Calculations on Zr<sub>Sc</sub> in cubic Sc<sub>2</sub>O<sub>3</sub> (charge-state-specific ground-state geometry) with r²SCAN (remark: not checked against measurements) yield a V<sub>rel</sub> (q = +1, E<sub>F</sub> = VBM) of 2.0 Å³, a V<sub>rel</sub> (q = +1, E<sub>F</sub> = CBM) of 3.3 Å³, a lower bound over defect orientations of the formation energy change per unit tensile biaxial strain in the (001) plane, charge +1, Fermi level at VBM of -29 meV/%, a largest (most positive) strain derivative of the formation energy among defect orientations, (001) biaxial tension, charge state +1, Fermi level at the valence band maximum of -22 meV/%, a strain derivative of the defect formation energy for uniaxial stress along [110] (tensile strain positive), charge state +1, E<sub>F</sub> at the VBM, minimum over defect orientations of -11 meV/% and a formation energy change per unit tensile strain under [110] uniaxial stress, highest value over orientations, q = +1, E<sub>F</sub> at the valence band maximum of -8 meV/%. Calculations on Ge on Ga's site next to interstitial F in wurtzite GaN in P63mc (in its lowest form at each charge) with DD-r²SCAN (remark: not checked against measurements) yield an algebraically smallest eigenvalue of P<sub>ij</sub>, the elastic dipole tensor, in the 0 charge state (positive if the crystal expands) of 8.2 eV, a middle principal value of the elastic dipole tensor P<sub>ij</sub> at q = 0 (positive = expands the crystal) of 8.2 eV and a P<sub>1</sub> in the 0 charge state (elastic dipole principal values ordered P<sub>1</sub> ≥ P<sub>2</sub> ≥ P<sub>3</sub>, positive for dilatation of the crystal) of 8.7 eV. Calculations on the MoCp2H2/O<sub>2</sub> thermal ALD process for Mo on Mo(321) (doses: 10 Pa for 2 s then 100 Pa for 10 s, with 5 s purges) with a mean-field microkinetic model on r²SCAN+rVV10//rev-vdW-DF2 (worse than guessing on published processes) (remark: this model missed its lab check; every site acts as a step edge in the model; the precursor already loosens a ligand as it lands; the model has no sink for the precursor's carbon, so any that stays limits growth; saturation is unsure, as dense layers rebuild the surface; no growth of Mo, with solid MoO2 favoured; that may be false, as this functional puts deposition too far uphill) yield a net growth per cycle of molybdenum at a deposition temperature of 100 °C of 0.00 atoms/nm². Calculations on the As<sub>B</sub>–H<sub>i</sub> center in cubic BAs (charge-state-specific ground-state geometry) with r²SCAN (remark: not checked against measurements) yield a (0/+) charge transition level above the VBM of 1.15 eV, a ∂(ε(+1/0) − E<sub>VBM</sub>)/∂P of -3 meV/GPa and a pressure derivative of the (+1/0) level depth below the conduction-band minimum of -4 meV/GPa. Calculations on cyclo[CH<sub>2</sub>CH<sub>2</sub>CH<sub>2</sub>CH<sub>2</sub>CH]* + * → cyclo[CH<sub>2</sub>CH<sub>2</sub>CH<sub>2</sub>CHCH]* + H* on Ti<sub>5</sub>Si<sub>3</sub>(0001) (Si/Ti-terminated) with r²SCAN+rVV10//rev-vdW-DF2 (remark: not checked against measurements; run without spin, with rev-vdW-DF2's change with spin added; the program warned about an electronic state) yield a ΔE<sub>r</sub> (each adsorbed species calculated separately) of -0.75 eV. Calculations on an O atom (bonded to 2 Ga and 1 Zn at 1.84 to 2.03 Å) in amorphous In-Ga-Zn-O (In:Ga:Zn = 1:3:2) (undefected host, quenched structure no. 5) with r²SCAN (remark: such values missed their lab check; a learned potential made the glass) yield an oxygen-17 quadrupolar coupling C_Q of 3.77 MHz and a η<sub>Q</sub> of 0.46. Calculations on the aqueous reaction CH3C(O)OOH + H16OSi10 (SMILES O[Si]12[SiH2][SiH]3[SiH2][SiH]([SiH2][SiH]([SiH2]3)[SiH2]1)[SiH2]2) → CH3COOH + H16O2Si10 (SMILES O[Si]12O[SiH2][SiH]3[SiH2][SiH]([SiH2][SiH]([SiH2]3)[SiH2]1)[SiH2]2) (1 mol dm⁻³ in pure water, undissociated forms, no explicit solvent) with PBE0-D3(BJ)/SMD//B3LYP-D4 (remark: checked against only a few measurements) yield a reaction Gibbs energy Δ<sub>r</sub>G at 25 °C of -473.6 kJ mol⁻¹. With r²SCAN+rVV10, we obtain for the reaction O-H* + Hf(NMe2)4 → O-Hf(NMe2)3* + HNMe2 (Hf(NMe2)4 = tetrakis(dimethylamido)hafnium) at a full inhibitor layer of aniline (bound by aniline + OH* → C6H6N* + H2O; 2.3 per nm²), less one molecule per cell, on hydroxylated m-ZrO<sub>2</sub>(-111) with 4.5 bridging OH/nm² (1.33 nm² supercell) (remark: other bonds change too) a reacting H-N distance at the transition state of 1.24 angstrom, a reacting Hf-O distance at the transition state of 2.22 angstrom, a reacting O-H distance at the transition state of 1.24 angstrom and a reacting Hf-N distance at the transition state of 2.21 angstrom.